{"formula": "ZnSiN2", "sg": "P3m1", "xc": "PBEsol", "reciprocal of the direction-averaged inverse hole effective mass [m₀]": 0.615, "arithmetic mean of the Voigt and Reuss shear moduli [GPa]": 94.31, "E_VRH [GPa]": 241.6, "C11 [GPa]": 319.4, "C12 [GPa]": 125.3}
{"formula": "cubic MoRu2Al", "sg": "Fm-3m", "case": "at a pressure of 3 GPa", "xc": "PBEsol", "cell volume per atom [Å³ per atom]": 13.7}
{"formula": "tetragonal AgBiOTe", "sg": "P4/nmm", "xc": "revTPSS", "remark": "doubtful: it includes the strain energy of another functional's geometry", "E_f [eV atom⁻¹]": -0.63}
{"formula": "AuIn2Sb2", "sg": "P-1", "case": "+1.5% biaxial strain in the (001) plane, other dimensions held", "xc": "PBEsol", "mean nearest-neighbour (NN) spacing [Å]": 2.870, "shortest In–neighbor distance in the first coordination shell [Å]": 2.883, "maximum first-shell bond length around indium [Å]": 3.701}
{"formula": "rock-salt MgS", "measured": "static permittivity 11 (rock salt)", "xc": "r2SCAN", "static dielectric constant": 14.5}
{"formula": "CaCdO2", "sg": "P4/mmm", "xc": "PBE", "electronic DOS in a window of about ±0.2 eV centered on the Fermi energy [states/eV per atom]": 0.085}
{"formula": "tetragonal Ru3Rh2Al5", "sg": "P4/mmm", "case": "(100) biaxial strain, ε = +2%", "xc": "PBE", "remark": "doubtful: the k-mesh, or the interpolation on it, may be too coarse", "D(E_F) [states/eV per atom]": 0.557}
{"formula": "anatase HfO2", "xc": "PET-OMAD-S (machine-learned potential)", "energy per atom referenced to the P21/c structure [meV/atom]": 39.72}
{"formula": "orthorhombic CaGe6N8", "sg": "Imm2", "xc": "PET-MAD-S 1.6 (machine-learned potential)", "arithmetic mean of the Voigt and Reuss shear moduli [GPa]": 59.67, "E_VRH [GPa]": 146.3, "ν_VRH": 0.226, "longitudinal sound speed in the polycrystalline material [km s⁻¹]": 5.958, "shear sound speed (polycrystalline) [km s⁻¹]": 3.544, "Debye temperature (elastic) [K]": 488.2}
{"formula": "monoclinic LaB3O6", "sg": "C2", "xc": "HSE06", "theoretical minimum direct band gap [eV]": 6.939}
{"formula": "trigonal MoWSe4", "sg": "P-3m1", "case": "[11-20] axis strained uniaxially by +2.4%", "xc": "GFN1-xTB (tight binding)", "cell volume per atom [Å³ per atom]": 19.7}
{"formula": "hexagonal Hf3Si3N8", "sg": "P-6", "xc": "MACE-MPA-0+D3(BJ) (machine-learned potential)", "C11 [GPa]": 158.4, "C12 [GPa]": 167.0, "C13 [GPa]": 98.92, "C33 [GPa]": 271.4, "C44 [GPa]": 22.23}
{"formula": "trigonal SiGe2C", "sg": "P3m1", "xc": "PET-MAD-S 1.6 (machine-learned potential)", "remark": "doubtful: it includes the strain energy of another functional's geometry", "E_f [eV atom⁻¹]": 0.77}
{"formula": "tetragonal RuNiSi2", "sg": "P4/mmm", "xc": "PW91", "electronic DOS in a window of about ±0.2 eV centered on the Fermi energy [states/eV per atom]": 0.341, "average Fermi velocity [10⁵ m/s]": 4.798}
{"formula": "orthorhombic HfZrTiN3", "sg": "Imm2", "case": "(001) biaxial strain, ε = -1.5%", "xc": "rev-vdW-DF2", "cell volume per atom [Å³ per atom]": 10.9}
{"formula": "monoclinic Ge3Si3N8", "sg": "Pm", "xc": "PBE", "reciprocal of the direction-averaged inverse hole effective mass [m₀]": 1.348}
{"formula": "orthorhombic Ge2CN4", "sg": "Aea2", "xc": "PBE", "remark": "doubtful: it includes the strain energy of another functional's geometry", "E_f [eV atom⁻¹]": 0.17}
{"formula": "B4N3As", "sg": "Cm", "xc": "PET-OMat-S (machine-learned potential)", "cell volume per atom [Å³ per atom]": 7.7}
{"formula": "Si5C4Ge", "sg": "I-4m2", "xc": "PBEsol", "electronic DOS in a window of about ±0.2 eV centered on the Fermi energy [states/eV per atom]": 0.130}
{"formula": "orthorhombic Pb2SnTiO6", "sg": "Pmm2", "case": "+2.25% [100]/[001] shear strain", "xc": "HSE06", "theoretical minimum direct band gap [eV]": 3.091}
{"formula": "Cd2Zn3O5", "sg": "R3m", "case": "+3% biaxial strain in the (10-10) plane", "xc": "CHGNet 0.3.0+D3(BJ) (machine-learned potential)", "cell volume per atom [Å³ per atom]": 14.1}
{"formula": "monoclinic W2GeSi3", "sg": "Cm", "case": "(001) in-plane biaxial strain of -3.6%, no out-of-plane cell relaxation", "xc": "PBE", "theoretical bandgap energy [eV]": 0.00}
{"formula": "monoclinic Sn2GeSiO8", "sg": "C2", "case": "(001) biaxial strain, ε = -1%", "xc": "PBE", "remark": "doubtful", "reciprocal of the direction-averaged inverse hole effective mass [m₀]": 4.059}
{"formula": "monoclinic GaAl3PAs3", "sg": "Pm", "xc": "mBJ", "theoretical minimum direct band gap [eV]": 2.023}
{"formula": "half-Heusler YAuSn", "sg": "F-43m", "xc": "PBEsol", "ρ [g cm⁻³]": 9.194, "mean nearest-neighbour (NN) spacing [Å]": 2.874, "lattice parameter along the a axis [Å]": 6.637, "mean distance d_avg of the 4 nearest atoms from the Y site [Å]": 2.874}
{"formula": "orthorhombic Fe3NiB4", "sg": "Imm2", "case": "(010) biaxial strain, ε = +2.4%", "xc": "PBE", "magnetization M [μB per atom]": 0.45}
{"formula": "delta-AuSn", "sg": "P63/mmc", "xc": "LDA", "electronic DOS in a window of about ±0.2 eV centered on the Fermi energy [states/eV per atom]": 0.324, "average Fermi velocity [10⁵ m/s]": 11.41}
{"formula": "MoSeTe", "case": "two-dimensional crystal, uniaxial strain ε_yy = +0.75%, y in-plane and ⊥ shortest lattice vector", "xc": "revPBE", "reciprocal of the direction-averaged inverse hole effective mass [m₀]": 0.796, "strain energy [meV/atom]": 0.431, "uniaxial stress as force per unit width (positive for tension) [N/m]": 0.638}
{"formula": "hexagonal Y2BiP3", "sg": "P-6m2", "xc": "PBEsol", "cell volume per atom [Å³ per atom]": 23.4}
{"formula": "monoclinic HfZrGe2O8", "sg": "Cm", "xc": "PBEsol", "static dielectric constant": 12.7}
{"formula": "spinel MgGa2O4", "sg": "Fd-3m", "case": "(001) in-plane biaxial strain of +4.5%, no out-of-plane cell relaxation", "xc": "GFN1-xTB (tight binding)", "strain energy [meV/atom]": 27.07, "half-trace of the in-plane stress tensor (compression negative) [GPa]": 7.815}
{"formula": "rhombohedral FeCo2Pt4", "sg": "R-3m", "xc": "EAM (force field)", "lowest ω_opt(Γ) (< 0 if imaginary) [1/cm]": 38.47}